Simulation summary

HSE06 predicts that the neutral point defect La(i) in LaPd7 (Fm-3m, #225) (in the palladium-rich limit, using a cell of 32 atoms) (remark: doubtful: it includes the strain energy of another functional's geometry) has an E_form of 5.90 eV.